Simulation summary

Y6Co2Te in Immm was studied in r2SCAN meta-GGA, where its mean Bader charge (Y) equals 1.05 e, its mean Bader charge (Co) equals -2.22 e and its mean Bader charge (Te) equals -1.86 e. Within r2SCAN meta-GGA, orthorhombic Ca$_{3}$Ni$_{3}$Ga$_{8}$ in Immm is found to have a mean Bader charge (Ca) of 1.35 e, a mean Bader charge (Ni) of -0.51 e and a mean Bader charge (Ga) of -0.32 e.